{"formula": "MgPt2Si2(010) surface", "sg": "C2/m", "case": "13.7-Å-thick slab", "xc": "DFT-LDA", "density of states within about 0.2 eV of the Fermi level [states/eV per atom]": 0.325}
{"formula": "Ti3Cu", "sg": "P4/mmm", "case": "(110) surface, 4.0 Å film", "xc": "HSE06 hybrid DFT", "density of states within about 0.2 eV of the Fermi level [states/eV per atom]": 0.773}
{"formula": "TaRh2Ga", "sg": "P4/mmm", "xc": "vdW-DF2", "density of states within about 0.2 eV of the Fermi level [states/eV per atom]": 0.487, "mean Fermi velocity [10⁵ m/s]": 5.977}
{"formula": "ThRuSi3", "sg": "I4mm", "xc": "r2SCAN+SOC", "density of states within about 0.2 eV of the Fermi level [states/eV per atom]": 0.336}
{"formula": "MoAl(100) surface", "sg": "P4/nmm", "case": "8.0-Å-thick slab", "xc": "SOGGA", "density of states within about 0.2 eV of the Fermi level [states/eV per atom]": 0.881}
{"formula": "Nb3Au(110) surface", "sg": "P4/mmm", "case": "11.9-Å-thick slab", "xc": "v2-sregTM", "density of states within about 0.2 eV of the Fermi level [states/eV per atom]": 0.934}
{"formula": "ScWO4", "sg": "Cmmm", "case": "(010) surface, 6.9 Å film", "xc": "MS-PBEl", "density of states within about 0.2 eV of the Fermi level [states/eV per atom]": 0.563}
{"formula": "Ti3Sn", "sg": "I4/mmm", "case": "(100) surface, 4.0 Å film", "xc": "optPBE-vdW", "density of states within about 0.2 eV of the Fermi level [states/eV per atom]": 1.331}
{"formula": "FeCo3(10-10) surface", "sg": "P-3m1", "case": "8.5-Å-thick slab", "xc": "HSE06 hybrid DFT", "density of states within about 0.2 eV of the Fermi level [states/eV per atom]": 0.313, "spin polarisation near the Fermi level [%]": -25.32, "largest spin moment on one atom [μB]": 3.244}
{"formula": "SrCaNb2O6", "sg": "I-42m", "case": "(100) surface, 8.4 Å film", "xc": "HSE12s", "density of states within about 0.2 eV of the Fermi level [states/eV per atom]": 0.338}
{"formula": "Zr5Ru4Ni", "sg": "P4/mmm", "case": "(110) surface, 6.8 Å film", "xc": "GGA-PBEsol", "density of states within about 0.2 eV of the Fermi level [states/eV per atom]": 0.759}
{"formula": "NbRhAu(110) surface", "sg": "I4mm", "case": "11.9-Å-thick slab", "xc": "mBEEF", "density of states within about 0.2 eV of the Fermi level [states/eV per atom]": 0.603}
{"formula": "NbNi2Al5(100) surface", "sg": "I4/mmm", "case": "5.9-Å-thick slab", "xc": "GGA-PBEsol", "density of states within about 0.2 eV of the Fermi level [states/eV per atom]": 0.459}
{"formula": "VMo3", "sg": "Fm-3m", "xc": "DFT-LDA", "density of states within about 0.2 eV of the Fermi level [states/eV per atom]": 0.543, "mean Fermi velocity [10⁵ m/s]": 6.246}
{"formula": "BaRh2In", "sg": "R-3m", "xc": "optB86b-vdW", "density of states within about 0.2 eV of the Fermi level [states/eV per atom]": 0.774, "mean Fermi velocity [10⁵ m/s]": 3.511}
{"formula": "Ta3WMo2", "sg": "P4/mmm", "xc": "vdW-DF", "density of states within about 0.2 eV of the Fermi level [states/eV per atom]": 0.679}
{"formula": "Ta2WC3", "sg": "I4/mmm", "xc": "TM", "density of states within about 0.2 eV of the Fermi level [states/eV per atom]": 0.377}
{"formula": "Y2NiP(110) surface", "sg": "Amm2", "case": "8.3-Å-thick slab", "xc": "GGA-PBEsol", "density of states within about 0.2 eV of the Fermi level [states/eV per atom]": 0.655}
{"formula": "CaInN", "case": "(100) surface slab, slab thickness of about 11 Å, surface indexed in the ordered cell", "xc": "SCAN+rVV10", "density of states within about 0.2 eV of the Fermi level [states/eV per atom]": 0.139}
{"formula": "Au5Zn4Ge", "sg": "P4/mmm", "case": "(101) surface, 12.5 Å film", "xc": "r2SCAN meta-GGA", "density of states within about 0.2 eV of the Fermi level [states/eV per atom]": 0.258}
{"formula": "LuAu3(100) surface", "sg": "Pmmn", "case": "4.9-Å-thick slab", "xc": "HISS+SOC", "density of states within about 0.2 eV of the Fermi level [states/eV per atom]": 0.260}
{"formula": "RuPt4Pd(110) surface", "sg": "P4/mmm", "case": "7.7-Å-thick slab", "xc": "GGA-PBEsol", "density of states within about 0.2 eV of the Fermi level [states/eV per atom]": 1.439}
{"formula": "Rh5Sn(010) surface", "sg": "Cmmm", "case": "5.8-Å-thick slab", "xc": "r2SCAN meta-GGA", "density of states within about 0.2 eV of the Fermi level [states/eV per atom]": 1.411}
{"formula": "FeCoPd4(101) surface", "sg": "P4/mmm", "case": "10.5-Å-thick slab", "xc": "GAM", "density of states within about 0.2 eV of the Fermi level [states/eV per atom]": 0.990, "spin polarisation near the Fermi level [%]": -74.59, "largest spin moment on one atom [μB]": 3.257}
{"formula": "Rh2Co5(11-20) surface", "sg": "R-3m", "case": "6.4-Å-thick slab", "xc": "r2SCAN meta-GGA", "density of states within about 0.2 eV of the Fermi level [states/eV per atom]": 0.952, "spin polarisation near the Fermi level [%]": -58.19, "largest spin moment on one atom [μB]": 2.149}
{"formula": "CoPtSe4", "sg": "C2/m", "case": "2D form, 1L nanosheet", "xc": "DFT-LDA", "density of states within about 0.2 eV of the Fermi level [states/eV per atom]": 0.861}
{"formula": "SrRhGa3(100) surface", "sg": "I4mm", "case": "13.0-Å-thick slab", "xc": "r2SCAN meta-GGA", "remark": "doubtful: the cell's symmetry or starting geometry may have kept it from a lower structure", "density of states within about 0.2 eV of the Fermi level [states/eV per atom]": 0.521}
{"formula": "TiSi(010) surface", "sg": "Cmcm", "case": "9.3-Å-thick slab", "xc": "r2SCAN meta-GGA", "density of states within about 0.2 eV of the Fermi level [states/eV per atom]": 0.779}
{"formula": "Zr2NiCu", "sg": "P21/m", "case": "(010) surface, 6.2 Å film", "xc": "mBEEF", "density of states within about 0.2 eV of the Fermi level [states/eV per atom]": 1.010}
{"formula": "BaPdSn3(100) surface", "sg": "I4mm", "case": "9.8-Å-thick slab", "xc": "vdW-DF-cx", "remark": "doubtful", "density of states within about 0.2 eV of the Fermi level [states/eV per atom]": 0.452}
{"formula": "Ca3Pt4Si2", "sg": "C2/m", "xc": "HSE06 hybrid DFT", "density of states within about 0.2 eV of the Fermi level [states/eV per atom]": 0.402}
{"formula": "Ti3Ru2Sn3(10-10) surface", "sg": "P-62m", "case": "6.3-Å-thick slab", "xc": "HSE06 hybrid DFT", "density of states within about 0.2 eV of the Fermi level [states/eV per atom]": 0.672}